First-principles data

Task: estimate the transition-state theory on r2SCAN+rVV10 result for MoOCl4 adsorbed on a full inhibitor layer of acetic acid (bound by AcOH + OH* → C2H3O2* + H2O; 3.4 per nm²), less one molecule per cell, on amorphous SiO2 with 4.1 OH/nm² (10 Pa gas pressure, 1.45 nm² cell) (remark: not checked against measurements; one patch of a glass that a learned potential made; the slab has a lower form; with estimated vibrations).
Answer: base-10 logarithm of the equilibrium fractional coverage of the intact adsorbate at 400 °C, without reactions -6.1